- KH2SI in Pmma, no. 51: r²SCAN+rVV10 shifted to the HSE06 gap onset of direct absorption at 1 per μm 5.04 eV, calculated onset above band gap 0.07 eV, onset of direct absorption at 10 per μm 5.68 eV, direct absorption at 589 nm 0.00 per μm, efficiency of an ideal solar cell 0.5 μm thick by direct absorption 0.0 %
- cesium gadolinium yttrium oxide (Cs2GdYO4) in P-3m1, no. 164: DFT-r2SCAN electrons per atom (filled shells, Cs 5p) 5.9, band centre from the valence band top (filled shells, Cs 5p) -7.98 eV, electrons per atom (filled shells, Gd 5d) 1.2, band centre from the valence band top (filled shells, Gd 5d) -1.71 eV, electrons per atom (filled shells, Gd 4f) 7.1, band centre from the valence band top (filled shells, Gd 4f) -2.10 eV
- intermetallic Sc2NiPt in P4/mmm, no. 123: DFT-r2SCAN volume 16.7 Å³ per atom
- V2Ni8Ge in C2/m: DFT-r2SCAN absorption of a small sphere in water (400 to 700 nm) 10 μm²/μm³, absorption of a small sphere in water (700 to 1350 nm) 3.4 μm²/μm³
- C14H6CuN7 in C2221: r²SCAN+rVV10 shifted to the HSE06 gap onset of direct absorption at 1 per μm 3.36 eV, calculated onset above band gap 0.10 eV, onset of direct absorption at 10 per μm 3.44 eV, direct absorption at 589 nm 0.00 per μm, efficiency of an ideal solar cell 0.5 μm thick by direct absorption 1.8 %
- indium thorium tin telluride (In2ThSnTe4) in P2/m, no. 10: r²SCAN+rVV10 electron mass (along b) 0.41 m_e, electron mass (along [101]) 2.2 m_e, electron mass (at 2° from [10−1]) 35 m_e
- La3Mg4 in I4/mmm: DFT-r2SCAN resistivity times mean free path along worst axis 27.0 ×10⁻¹⁶ Ω m²
- intermetallic La3Co2In7 in Cmmm, no. 65: DFT-r2SCAN formation energy -0.41 eV per atom
- intermetallic LaAuAl in Pnma, no. 62: DFT-r2SCAN shear modulus 23.1 GPa, Young's modulus 62.2 GPa, Poisson ratio 0.35, density 8.67 g/cm³, hydrostatic bulk modulus 62.6 GPa, universal anisotropy index 3.3
- titanium pyroarsenate in C2/c, no. 15: r²SCAN shifted to the HSE06 gap onset of direct absorption at 1 per μm 4.89 eV, calculated onset above band gap 0.31 eV, onset of direct absorption at 10 per μm 5.10 eV, direct absorption at 589 nm 0.00 per μm, efficiency of an ideal solar cell 0.5 μm thick by direct absorption 0.0 %
- intermetallic Y3Pd4In4 in Immm, no. 71: DFT-r2SCAN colour CIELAB (L*) 77, colour CIELAB (a*) 2, colour CIELAB (b*) -4, colour CIELAB (C*) 4
- barium yttrium palladium oxide (Ba4YPd3O12) in R-3m, no. 166: DFT-r2SCAN electrons per atom (filled shells, O 2p) 5.0, band centre from the Fermi level (filled shells, O 2p) -2.27 eV